First-principles data

When rhombohedral TlAgCa2Cl6 (thallium silver calcium chloride) (R3, No. 146) is calculated with HSE06, the calculated minimum direct band gap is 4.99 eV, the calculated band gap including spin-orbit coupling is 4.77 eV and the calculated smallest same-k valence-to-conduction gap with SOC is 4.81 eV.